Computed values

- TaNiGa (space group No. 107): PBEsol lowest optical phonon frequency at Γ (imaginary shown as negative) 140.5 cm⁻¹
- Fe3PtPd2 (space group Pmmm): PET-OMat-S (machine-learned potential) lowest optical phonon frequency at Γ (imaginary shown as negative) 84.61 cm⁻¹
- Sr5CaZn6 (space group No. 65): PET-MAD-S 1.6 (machine-learned potential) lowest optical phonon frequency at Γ (imaginary shown as negative) 49.05 cm⁻¹
- Al3BNP3 (space group No. 8): PBEsol lowest optical phonon frequency at Γ (imaginary shown as negative) 99.31 cm⁻¹
- CoPd2 (space group No. 71): EAM (force field) lowest optical phonon frequency at Γ (imaginary shown as negative) 124.2 cm⁻¹
- Y6Zn5Al (space group No. 65): PET-OMAD-S (machine-learned potential) lowest optical phonon frequency at Γ (imaginary shown as negative) 48.90 cm⁻¹
- TiCoNiZn (space group I-4m2): PBEsol lowest optical phonon frequency at Γ (imaginary shown as negative) 187.0 cm⁻¹
- ZrPdGe (space group No. 11): PET-OMAD-S (machine-learned potential) lowest optical phonon frequency at Γ (imaginary shown as negative) 73.97 cm⁻¹
- chromium selenide bromide (space group No. 156): LDA lowest optical phonon frequency at Γ (imaginary shown as negative) 125.3 cm⁻¹
- Sc3RhCo2 (space group No. 123): PBEsol lowest optical phonon frequency at Γ (imaginary shown as negative) 97.41 cm⁻¹
- MgY3Ir2RhZn2 (space group Amm2): PBEsol lowest optical phonon frequency at Γ (imaginary shown as negative) 86.99 cm⁻¹
- Pt5Ag6 (space group No. 12): PET-OMAD-S (machine-learned potential) lowest optical phonon frequency at Γ (imaginary shown as negative) 49.16 cm⁻¹
- W4Mn (space group I4/m): PBEsol lowest optical phonon frequency at Γ (imaginary shown as negative) 140.1 cm⁻¹
- Cs2MoOCl5 (space group I4mm): PBEsol lowest optical phonon frequency at Γ (imaginary shown as negative) 19.76 cm⁻¹
- Co3Ag3Cu (space group No. 160): EAM (force field) lowest optical phonon frequency at Γ (imaginary shown as negative) 40.54 cm⁻¹
- MgCd2SSe2 (space group No. 36): MACE-MPA-0 (machine-learned potential) lowest optical phonon frequency at Γ (imaginary shown as negative) 40.14 cm⁻¹